Simulation summary

| Crystal | Space group | System | Method | Remark | Isotropic ²⁷Al hyperfine coupling a [MHz] | Axial ²⁷Al hyperfine coupling b (A∥ = a + 2b) [MHz] |
|---|---|---|---|---|---|---|
| α-Al2O3 | R-3c, rhombohedral | Zn_Al, charge +1, spin 1, about C3 symmetry, nucleus: Al with 6 O at 1.84 to 1.99 Å, 1.99 Å from the atom with the most spin | DD-PBE0 on HSE06 geometries | the isotropic part lacks core polarization | -8.75 | 0.17 |
| wurtzite AlN | P63mc, hexagonal | As_N, charge +1, spin 1/2, about C3v symmetry, nucleus: Al with 4 N at 1.90 to 1.91 Å, 3.13 Å from the atom with the most spin | r2SCAN on HSE06 geometries | the isotropic part lacks core polarization | 4.96 | 0.15 |